Computed values

Cd2InAl3O8 (Cm), +4.5% biaxial strain in the (001) plane, other dimensions held by DFT (PBEsol) → CBM effective mass 0.21 m0
BaSnHf2O6 (Pmm2) by DFT (PBE) → CBM effective mass 0.87 m0
orthorhombic SnTiCa2O6 (Amm2) by DFT (PBE) → CBM effective mass 0.68 m0
orthorhombic SnHfSrBaO6 (Pmmm), uniaxially strained by -0.8% along [010] by r2SCAN+SOC → CBM effective mass 0.37 m0